Calculated properties

In2Ga3PSb4 (R3m), (11-20) surface, 8.7 Å film by HSE12s+SOC (remark: doubtful: it includes the strain energy of another functional's geometry) -> surface energy per unit area 0.38 J/m²
B19 MoRh (Pmma) by SevenNet-l3i5 (machine-learned potential) -> V/N 14.9 A^3/atom